Calculated properties

Q: What does r2SCAN+rVV10 give for Tl2Ac2ZrSe6 [#12]?
A: The calculated VBM–CBM gap is 1.5 eV.

Q: What does r2SCAN give for AgZn2 [#227]?
A: The formation energy from the elements is 0.0 eV atom⁻¹.

Task: estimate the r2SCAN result for Ag2SbO4 [#91].
Answer: magnetization M 0.0 Bohr magnetons per atom

Q: What does r2SCAN give for Zr3Si [#62]?
A: The mean Bader charge on zirconium atoms is 0.74 e and the mean Bader charge on silicon atoms is -2.23 e.